When the reaction OH* + BuCCH → C6H9* + H2O (BuCCH = 1-hexyne) on SiOCH model surface of methylated a-SiO2 (2.8 Si-CH3/nm², 1.4 OH/nm²) (A = 1.45 nm², P = 10 Pa) is calculated with transition-state theory on optB88-vdW//r²SCAN+rVV10 (remark: r2SCAN+rVV10 missed its lab check on sticking probabilities; one patch of a glass that a learned potential made; the slab may have a lower form; with estimated vibrations), the log k (base 10, k in s⁻¹) for the surface reaction from the adsorbed state at 250 °C is -9.2.

We ran harmonic transition-state theory on optB88-vdW//rev-vdW-DF2 on the reaction Ti(CH3)CpCl2* → TiCpCl2* + CH3* on Al-terminated Al3Ti(110) (remark: the same calculation in rev-vdW-DF2 missed its lab check on barriers; the barrier may be far too high, as the path may not begin at the reactant's lowest pose; only an estimate, as no saddle converged) and found that its log10 of the forward rate coefficient in s⁻¹ at 200 °C is 8.0, its log10 of the forward rate coefficient in s⁻¹ at 300 °C is 8.8, its log10 of the forward rate coefficient in s⁻¹ at 400 °C is 9.4 and its log10 kb (s⁻¹ per site, unit coverages) at 300 °C is 2.1.

When an aluminum interstitial defect in diamond cubic elemental silicon (space group Fd-3m, No. 227) (charge-state-specific ground-state geometry) is calculated with HSE06, the relaxation volume at charge +1, Fermi level at the top of the valence band is 12.6 Å^3, the charge-state +1 relaxation volume, Fermi level pinned to the conduction band edge is 9.8 Å^3, the dΔE_f/dε for (001) in-plane biaxial strain (positive in tension), q = +1, εF = 0 at the VBM is -97 meV/% and the formation energy change per unit tensile strain under [110] uniaxial stress, q = +1, EF at the valence band maximum is -45 meV/%.

We ran LAK on r²SCAN geometries on a Ga atom (bonded to 4 O; 3.35 Å from the defect) at an O vacancy holding one H (charge +1; as H on metal; the missing O was bonded to 2 Ga and 1 Zn; nearest metals Ga at 1.9 Å, Zn at 1.9 Å, Ga at 2.4 Å, Ga at 2.4 Å and Ga at 3.4 Å) in amorphous indium gallium zinc oxide with an atomic ratio of In:Ga:Zn = 2:1:1 (remark: such values missed their lab check; a learned potential made the glass) and found that its C_Q (e²qQ/h) of ⁷¹Ga is 12.1 MHz.